Within HSE06, a complex of Si on the Zr site and Ta on the Zr site in m-ZrO₂ (charge 0, spin 1/2, about C1 symmetry, nucleus: Zr with 7 O at 2.04 to 2.28 Å, 3.47 Å from the atom with the most spin) (remark: hardly checked against measurements for such a metal; this charge is never the stable one; the isotropic part is numerically unsure by about 3 MHz; the isotropic part lacks core polarization) is found to have an isotropic component of the ⁹¹Zr hyperfine tensor of -7.58 MHz.

A complex of F on the O site and La on the Zr site in HfZrO₄ (Pc) (polar orthorhombic phase, Hf and Zr in alternate (001) planes, charge +1, spin 1/2, on the O site with 2 Hf and 1 Zr at a mean 2.11 Å, about C1 symmetry, nucleus: Zr with 7 O at 2.02 to 2.29 Å, 2.12 Å from the atom with the most spin) was studied in DD-PBE0 on HSE06 geometries (remark: a lower, rearranged state exists; the isotropic part is numerically unsure by about 3 MHz; the isotropic part lacks core polarization), where its isotropic component of the ⁹¹Zr hyperfine tensor equals 14.9 MHz.

Within r2SCAN on HSE06 geometries, Zr on Hf's site next to a vacancy of O in HfO2 (Pca21) (charge +1, spin 1/2, on the O site with 3 Hf at a mean 2.10 Å, about C1 symmetry, nucleus: Zr with 6 O at 2.11 to 2.21 Å, part of the defect and with the most spin) (remark: the isotropic part is numerically unsure by about 3 MHz; the electron may be partly the host's own; the isotropic part lacks core polarization; in a test radical the isotropic part was over 25% off the all-electron value) is found to have an isotropic component of the ⁹¹Zr hyperfine tensor of -120 MHz.

Within DD-PBE0 on HSE06 geometries, a complex of F on the O site and the H interstitial in zircon-type ZrSiO₄ (charge +1, spin 1/2, about C1 symmetry, nucleus: Zr with 7 O at 2.12 to 2.49 Å and 1 F at 2.35 Å, with the most spin) (remark: hardly checked against measurements for such a metal; this charge is never the stable one; much of the isotropic part may be the PAW potential's error; the isotropic part is numerically unsure by about 3 MHz; the orbital term is left out, and may be large; the isotropic part lacks core polarization) is found to have an isotropic component of the ⁹¹Zr hyperfine tensor of 185 MHz.